DFT results

Compound	System	Method	Remark	¹⁷O C_Q [MHz]	EFG tensor asymmetry
a-InGaZnO4 cooled at a rate of 270 × 10¹² K/s	O atom (bonded to 1 Ga and 2 Zn; to 1 Ga and 3 Zn without the defect; 3.12 Å from the defect) at an O vacancy holding one H (charge -1; as H on metal; the missing O was bonded to 2 In and 1 Ga; nearest metals Zn at 1.5 Å, In at 1.9 Å, Zn at 2.1 Å, Zn at 2.6 Å and Ga at 3.0 Å)	r2SCAN	such values missed their lab check; a learned potential made the glass; metals trap two of the electrons, and in HSE06 such forms are almost never as stable as charge +1; includes a lasting rearrangement of the glass; the sign means little, as η is near 1	-3.66	1